Calculated properties

Formula & System & Theory & Remark & Result \\
\hline
Cu(dmap)2 adsorbed on Al/Cu-terminated θ-CuAl2(101) & dmap: 1-dimethylamino-2-propoxide & rev-vdW-DF2 & a bond is so stretched that an adsorbate may be little more than its pieces; some starts fell apart, so it may be short-lived & longest C-N bond length within the adsorbate 1.50 Å; Cu-N bond length within the adsorbate 2.09 Å \\
Al(CH$_2$CHCH$_2$)(N(CH$_3$)$_2$)2 on the Al-terminated Ni$_2$Al$_3$(10$\bar{1}$1) slab & - & rev-vdW-DF2 & - & longest C-N bond length within the adsorbate 1.49 Å \\